compound & system & functional & remark & ²⁷Al quadrupolar coupling constant [MHz] & net spin within the atom's Voronoi cell [electrons] \\
\hline
2H-AlN & Sn at the Al position (SnAl), charge 0, spin 1/2, about Cs symmetry, nucleus: Al with 4 N at 1.89 to 1.90 Å, 5.24 Å from the atom with the most spin, mean of 2 alike & r2SCAN on HSE06 geometries & this charge is never the stable one & 1.67 & 0.003 \\
alpha-Al$_2$O$_3$ & Nb at the Al position (NbAl), charge -1, spin 3/2, about C3 symmetry, nucleus: Al with 6 O at 1.84 to 2.01 Å, 3.52 Å from the atom with the most spin, mean of 3 alike & DD-PBE0 on HSE06 geometries & - & -7.22 & 0.004 \\